Simulation summary

HfTiW4 (F-43m)
functional: r2SCAN
formation energy: -0.1 eV per atom

monoclinic PtIrO4 (P2/m)
functional: r2SCAN
formation energy: -0.8 eV per atom

tetragonal Sr9In4 (I4/m)
functional: r2SCAN
formation energy: -0.4 eV per atom

orthorhombic RbTiCl5 (Imm2)
functional: r2SCAN+rVV10
formation energy: -2.0 eV per atom

monoclinic Ba8ZnN2 (C2/m)
functional: r2SCAN+rVV10
formation energy: -0.3 eV per atom

cubic HfPdAuIn (F-43m)
functional: r2SCAN
formation energy: -0.6 eV per atom

CaGe2As2 (P42mc)
functional: r2SCAN
formation energy: -0.5 eV per atom

monoclinic C15H16N4O2 (Cc)
functional: r2SCAN+rVV10
formation energy: -0.2 eV per atom

TiRuRhIn (F-43m)
functional: r2SCAN
formation energy: -0.7 eV per atom

MoCrSi4 (P4/mmm)
functional: r2SCAN
formation energy: -0.3 eV per atom

trigonal TlInThCl6 (P-31c)
functional: r2SCAN+rVV10
formation energy: -1.9 eV per atom

trigonal CsCuMn2I8 (P-3)
functional: r2SCAN+U+rVV10
formation energy: -0.7 eV per atom

orthorhombic Y3Ag4Ge2Si2 (Immm)
functional: r2SCAN
formation energy: -0.6 eV per atom

orthorhombic Ba(AsF3)(AsF6)2 (P2_12_12_1)
functional: r2SCAN
formation energy: -2.6 eV per atom

Rb2Tl3OsO6 (C2/m)
functional: r2SCAN
formation energy: -1.2 eV per atom

orthorhombic HfMnGe (Pnma)
functional: r2SCAN
formation energy: -0.6 eV per atom